Computed values

* Ba2Cu2In in C2/c: DFT (r2SCAN) bare Drude plasma energy 2.57 eV, minimum Drude plasma frequency over polarization directions 2.31 eV, lowest plasmon energy ħω_pl 9.11 eV, −ε′/ε″ (633 nm) 0.72, solar-weighted absorptance of an optically thick sample 39 %, daylight transmission at 10 nm thickness 39 %
* Ta4InGeC2 in P-6m2: DFT (r2SCAN) bare Drude plasma energy 4.22 eV, minimum Drude plasma frequency over polarization directions 2.63 eV, lowest plasmon energy ħω_pl 20.65 eV, solar-weighted absorptance of an optically thick sample 44 %, daylight transmission at 10 nm thickness 27 %, hyperbolic spectral bandwidth Δ(ħω) 0.00 eV
* ThBe13 in Fm-3c: DFT (r2SCAN) bare Drude plasma energy 4.36 eV, lowest plasmon energy ħω_pl 17.04 eV, solar-weighted absorptance of an optically thick sample 45 %, daylight transmission at 10 nm thickness 24 %, mean ε2 over 800–2500 nm (interband only, no Drude term) 24
* Ba2AuGa4Ge3 in P-4m2: DFT (r2SCAN) bare Drude plasma energy 3.69 eV, minimum Drude plasma frequency over polarization directions 1.48 eV, lowest plasmon energy ħω_pl 12.30 eV, −ε′/ε″ (633 nm) 0.12, solar-weighted absorptance of an optically thick sample 39 %, daylight transmission at 10 nm thickness 22 %
* Zr6BBi2 in P-62m: DFT (r2SCAN) bare Drude plasma energy 1.87 eV, minimum Drude plasma frequency over polarization directions 1.16 eV, lowest plasmon energy ħω_pl 16.89 eV, solar-weighted absorptance of an optically thick sample 47 %, daylight transmission at 10 nm thickness 27 %, hyperbolic spectral bandwidth Δ(ħω) 0.00 eV
* Hf5Co2Ir in I4/mcm: DFT (r2SCAN) bare Drude plasma energy 2.43 eV, minimum Drude plasma frequency over polarization directions 2.38 eV, lowest plasmon energy ħω_pl 17.20 eV, solar-weighted absorptance of an optically thick sample 41 %, daylight transmission at 10 nm thickness 20 %, hyperbolic spectral bandwidth Δ(ħω) 0.00 eV
* CeIr2Ge2 in P4/nmm: DFT (r2SCAN) bare Drude plasma energy 3.40 eV, minimum Drude plasma frequency over polarization directions 1.83 eV, lowest plasmon energy ħω_pl 17.40 eV, solar-weighted absorptance of an optically thick sample 45 %, daylight transmission at 10 nm thickness 23 %, hyperbolic spectral bandwidth Δ(ħω) 0.00 eV
* Mg2CuAg in P4/mmm: DFT (r2SCAN) bare Drude plasma energy 8.53 eV, lowest plasmon energy ħω_pl 9.48 eV, −ε′/ε″ (633 nm) 0.79, solar-weighted absorptance of an optically thick sample 18 %, daylight transmission at 10 nm thickness 21 %, hyperbolic spectral bandwidth Δ(ħω) 0.00 eV
* Sc2HfPd3Ge3 in Amm2: DFT (r2SCAN) bare Drude plasma energy 3.06 eV, minimum Drude plasma frequency over polarization directions 2.20 eV, lowest plasmon energy ħω_pl 16.34 eV, solar-weighted absorptance of an optically thick sample 51 %, daylight transmission at 10 nm thickness 29 %, hyperbolic spectral bandwidth Δ(ħω) 0.00 eV
* SrAg3Si in P4/nmm: DFT (r2SCAN) bare Drude plasma energy 4.75 eV, minimum Drude plasma frequency over polarization directions 4.16 eV, lowest plasmon energy ħω_pl 8.15 eV, −ε′/ε″ (633 nm) 0.16, solar-weighted absorptance of an optically thick sample 40 %, daylight transmission at 10 nm thickness 25 %
* Ho6Zn23 in Fm-3m: DFT (r2SCAN) bare Drude plasma energy 3.33 eV, lowest plasmon energy ħω_pl 12.94 eV, −ε′/ε″ (633 nm) 0.17, solar-weighted absorptance of an optically thick sample 37 %, daylight transmission at 10 nm thickness 18 %, mean ε2 over 800–2500 nm (interband only, no Drude term) 45
* RhIr3Al4 in I4/mmm: DFT (r2SCAN) bare Drude plasma energy 4.36 eV, minimum Drude plasma frequency over polarization directions 4.23 eV, lowest plasmon energy ħω_pl 21.33 eV, solar-weighted absorptance of an optically thick sample 48 %, daylight transmission at 10 nm thickness 32 %, hyperbolic spectral bandwidth Δ(ħω) 0.00 eV